| compound | functional | remark | upper bound on log10(k∞/s⁻¹) at 200 °C | upper bound on log10(k∞/s⁻¹) at 300 °C | upper bound on log10(k∞/s⁻¹) at 400 °C |
|---|---|---|---|---|---|
| gas-phase reaction AlF(OH)2 → AlF(OH) + OH | a collision-limit estimate on PBE0-D3(BJ) | not checked against measurements | -38.3 | -28.5 | -21.6 |